Computed values

Formula	Space group	Case	Theory	Remark	Vacuum work function [eV]	experiment
Sb1 Ti5 (010) surface	#65	13.0 Å film	SCAN+rVV10	-	4.53	-
Pd3AuSn2Sb6	R-3	(0001) surface, 3.8 Å film	r2SCAN+SOC	-	4.69	-
ordered Cd0.8Hg0.2O (100) surface	#12	9.6 Å film	r2SCAN+D3(BJ)	-	4.98	-
Au2 Pt1 (11-20) surface	#164	4.3 Å film	vdW-DF2	-	5.11	-
Mn1 Te6 Ti2	#12	two-dimensional crystal, 1 layer	r2SCAN+rVV10	-	4.95	-
Ag1 Hf1 Zn1	-	(11-20)-oriented film, about 9 Å thick, with Au for the outermost Ag	DFT (PBEsol)	-	4.69	-
Zr2InAl	Pmmm	(110) surface, 5.0 Å film	r2SCAN meta-GGA	-	4.18	-
Y4PdCu2Zn	-	(11-20) film, about 7 Å thick ({110} on the underlying cubic axes), with Li for the outermost Cu	DFT-LDA	doubtful	3.00	-
As1 Ga2 In1 N2 (010) surface	#44	5.4 Å film	HSE06 hybrid DFT	doubtful	3.93	-
rhombohedral polonium (10-10) surface	-	6.9 Å film	HSE06 hybrid DFT	doubtful	4.70	-
RuI3 (ruthenium(III) iodide)	#162	two-dimensional crystal, 2 layers	r2SCAN+D3(BJ)	-	5.41	-
Al4 Cu1 Ir2 (10-11) surface	#166	10.8 Å film	r2SCAN meta-GGA	-	4.20	-
Pd1 Rh1	-	(0001)-oriented film, about 9 Å thick ({0001} on the underlying hexagonal axes), with Ni for the outermost Pd	r2SCAN meta-GGA	doubtful	4.52	-
Ag1 La1 Zn2 (001) surface	#62	15.3 Å film	BLYP	-	1.81	-
Mo3 Ta4 (100) surface	#12	5.1 Å film	vdW-DF3-opt1	-	4.41	-
Mo2C (dimolybdenum carbide)	#58	(010) face, 7.8 Å film	optB88-vdW	-	3.34	Mo2C (phase not stated): work function = 4.74 eV
Sr2As	I4/mmm	(100) surface, 9.5 Å film	HSE06 hybrid DFT	doubtful	2.22	-
Ag4 Au1 In1 (010) surface	#65	12.5 Å film	DFT-LDA	doubtful	4.40	-
Ag1 Cu2 Sb2 Sr1 (10-10) surface	#164	11.4 Å film	SOGGA	-	4.34	-
Sc2PdAg	Fm-3m	(110) surface, 7.0 Å film	vdW-DF3-opt2	-	3.74	-
Al1 Ni2 V1 (110) surface	#225	10.1 Å film	r2SCAN meta-GGA	-	4.63	-
In8 Mg1 (001) surface	#139	9.8 Å film	DFT (PBEsol)	-	3.95	-
Ba1 Ca1 Si1 (100) surface	#62	8.4 Å film	HSE06 hybrid DFT	-	3.62	-
Ba2 La1 O3	-	(001)-oriented film, about 12 Å thick (on the ordered crystal's own axes)	HSE06 hybrid DFT	doubtful	2.73	-
Ga1 Mn1 Ni3	-	(110)-oriented film, about 8 Å thick (on the ordered crystal's own axes), with Pt for the outermost Ni	DFT (PBEsol)	doubtful: the cells may differ in a second way, such as a distortion that only some of them made, so their differences needn't come from the stated change	4.65	-
B2 C1 Rh2 Y1 (100) surface	#139	9.4 Å film	r2SCAN meta-GGA	-	4.22	-
Al2 La1 Mg1 Pt4 (11-20) surface	#166	6.4 Å film	DFT (PBEsol)	-	4.11	-
Sc3Pt3CuGe2	P-62m	(10-10) surface, 5.7 Å film	HSE06 hybrid DFT	-	3.90	-
Pd5 Pt1 (11-20) surface	#187	5.4 Å film	HSE06 hybrid DFT	-	5.21	-
Ba2MnO4	I4/mmm	(100) surface, 9.8 Å film	DFT (PBEsol)	not the ground state	3.31	-
Nb2 Se1	-	(100)-oriented film, about 14 Å thick, with Sb for the outermost Nb	optB88-vdW	-	4.19	-
Sn2AsTe	R3m	(11-20) surface, 8.2 Å film	r2SCAN meta-GGA	doubtful	4.30	-